crystal  space group  case  method  remark  result
Sb2Sr2CaZn2O8  I4/mmm, tetragonal  -  PBE+D3(BJ)  -  E_form -1.80 eV atom⁻¹
Cu2AlGaO4  P-3m1, trigonal  under biaxial strain of -0.8% in the (10-10) plane  DFT-PBE  -  conduction-band effective mass 0.53 m0
Ta2Ir  I4/mcm, tetragonal  -  PET-OMat-S (machine-learned potential)  -  bulk elastic modulus 234 GPa
CrMnV2O7  C2, monoclinic  -  DFT-r2SCAN  doubtful: it includes the strain energy of another functional's geometry  E_form -2.48 eV atom⁻¹
B6N5P  Amm2, orthorhombic  -  PBE+D3(BJ)  -  lattice constant a 6.695 Å; b lattice parameter 2.607 Å; unit-cell edge length c 13.78 Å; mass density 2.291 g cm⁻³; nearest-neighbor distance averaged over all atoms 1.483 Å
Fe3Co3Mg2C2  P4mm, tetragonal  -  PET-OMat-S (machine-learned potential)  -  G_Hill 95.98 GPa; E_VRH 238.3 GPa; c11 326.4 GPa; c12 68.29 GPa; c13 66.28 GPa; c33 328.3 GPa
MgZnSe2  P4/mmm, tetragonal  -  DFT-PBEsol  -  mass density 5.334 g cm⁻³; nearest-neighbor distance averaged over all atoms 2.679 Å
BaSrTi2O6  Fm-3m  -  SCAN  doubtful: it includes the strain energy of another functional's geometry  total energy with respect to the P4/mmm structure 6.59 meV atom⁻¹